Simulation summary

HfGeTe4 [Cmc2_1]; r2SCAN+D4; lattice thermal conductivity along a at 300 K by the Boltzmann equation in r2SCAN: 6.32 W/(m K); lattice thermal conductivity along b at 300 K by the Boltzmann equation in r2SCAN: 0.75 W/(m K); lattice thermal conductivity along c at 300 K by the Boltzmann equation in r2SCAN: 2.36 W/(m K); share of the heat-carrying phonons' scattering that is by four-phonon collisions at 300 K by the Boltzmann equation in r2SCAN: 4.7 %; free path beyond which half of the heat is carried at 300 K by the Boltzmann equation in r2SCAN: 40.9 nm; mean lattice thermal conductivity with one isotope of each element at 300 K by the Boltzmann equation in r2SCAN: 3.19 W/(m K)
SrZnO2 [Pnma]; r2SCAN; lattice thermal conductivity along a at 300 K by the Boltzmann equation in r2SCAN: 5.28 W/(m K); lattice thermal conductivity along b at 300 K by the Boltzmann equation in r2SCAN: 6.50 W/(m K); lattice thermal conductivity along c at 300 K by the Boltzmann equation in r2SCAN: 3.90 W/(m K); free path beyond which half of the heat is carried at 300 K by the Boltzmann equation in r2SCAN: 24.6 nm; mean lattice thermal conductivity with one isotope of each element at 300 K by the Boltzmann equation in r2SCAN: 5.28 W/(m K); share of the heat-carrying phonons' scattering that is by four-phonon collisions at 300 K by the Boltzmann equation in r2SCAN: 5.6 %
Mg3Nb6O11 [P-3m1]; r2SCAN; lattice thermal conductivity along a at 300 K by the Boltzmann equation in r2SCAN: 19.30 W/(m K); lattice thermal conductivity along b at 300 K by the Boltzmann equation in r2SCAN: 19.30 W/(m K); lattice thermal conductivity along c at 300 K by the Boltzmann equation in r2SCAN: 15.84 W/(m K); free path beyond which half of the heat is carried at 300 K by the Boltzmann equation in r2SCAN: 114.4 nm; mean lattice thermal conductivity with one isotope of each element at 300 K by the Boltzmann equation in r2SCAN: 18.37 W/(m K); share of the heat-carrying phonons' scattering that is by four-phonon collisions at 300 K by the Boltzmann equation in r2SCAN: 1.9 %
CuZn2AlTe4 [I-42m]; r2SCAN; lattice thermal conductivity along a at 300 K by the Boltzmann equation in r2SCAN: 11.27 W/(m K); lattice thermal conductivity along b at 300 K by the Boltzmann equation in r2SCAN: 11.27 W/(m K); lattice thermal conductivity along c at 300 K by the Boltzmann equation in r2SCAN: 11.17 W/(m K); free path beyond which half of the heat is carried at 300 K by the Boltzmann equation in r2SCAN: 202.7 nm; mean lattice thermal conductivity with one isotope of each element at 300 K by the Boltzmann equation in r2SCAN: 11.52 W/(m K); share of the heat-carrying phonons' scattering that is by four-phonon collisions at 300 K by the Boltzmann equation in r2SCAN: 15.4 %
ZnBeSi2N4 [I-4]; r2SCAN; lattice thermal conductivity along a at 300 K by the Boltzmann equation in r2SCAN: 48.90 W/(m K); lattice thermal conductivity along b at 300 K by the Boltzmann equation in r2SCAN: 48.90 W/(m K); lattice thermal conductivity along c at 300 K by the Boltzmann equation in r2SCAN: 61.41 W/(m K); free path beyond which half of the heat is carried at 300 K by the Boltzmann equation in r2SCAN: 232.1 nm; mean lattice thermal conductivity with one isotope of each element at 300 K by the Boltzmann equation in r2SCAN: 58.37 W/(m K); share of the heat-carrying phonons' scattering that is by four-phonon collisions at 300 K by the Boltzmann equation in r2SCAN: 2.1 %
lithium niobate-type MgTiO3; r2SCAN; lattice thermal conductivity along a at 300 K by the Boltzmann equation in r2SCAN: 12.72 W/(m K); lattice thermal conductivity along b at 300 K by the Boltzmann equation in r2SCAN: 12.72 W/(m K); lattice thermal conductivity along c at 300 K by the Boltzmann equation in r2SCAN: 12.17 W/(m K); free path beyond which half of the heat is carried at 300 K by the Boltzmann equation in r2SCAN: 31.1 nm; mean lattice thermal conductivity with one isotope of each element at 300 K by the Boltzmann equation in r2SCAN: 12.70 W/(m K); share of the heat-carrying phonons' scattering that is by four-phonon collisions at 300 K by the Boltzmann equation in r2SCAN: 4.0 % [measured: MgTiO3 (R-3): thermal conductivity 7.53 W/(m K) (commercial dielectric ceramic grade)]
Ta3N5 [Cmcm]; r2SCAN; lattice thermal conductivity along a at 300 K by the Boltzmann equation in r2SCAN: 16.57 W/(m K); lattice thermal conductivity along b at 300 K by the Boltzmann equation in r2SCAN: 11.01 W/(m K); lattice thermal conductivity along c at 300 K by the Boltzmann equation in r2SCAN: 13.65 W/(m K); free path beyond which half of the heat is carried at 300 K by the Boltzmann equation in r2SCAN: 76.3 nm; mean lattice thermal conductivity with one isotope of each element at 300 K by the Boltzmann equation in r2SCAN: 13.75 W/(m K); share of the heat-carrying phonons' scattering that is by four-phonon collisions at 300 K by the Boltzmann equation in r2SCAN: 6.0 %
Tm3Sc2Al3O12 [Ia-3d]; r2SCAN; lattice thermal conductivity along a at 300 K by the Boltzmann equation in r2SCAN: 4.35 W/(m K); lattice thermal conductivity along b at 300 K by the Boltzmann equation in r2SCAN: 4.35 W/(m K); lattice thermal conductivity along c at 300 K by the Boltzmann equation in r2SCAN: 4.35 W/(m K); free path beyond which half of the heat is carried at 300 K by the Boltzmann equation in r2SCAN: 104.4 nm; mean lattice thermal conductivity with one isotope of each element at 300 K by the Boltzmann equation in r2SCAN: 4.40 W/(m K); share of the heat-carrying phonons' scattering that is by four-phonon collisions at 300 K by the Boltzmann equation in r2SCAN: 5.4 %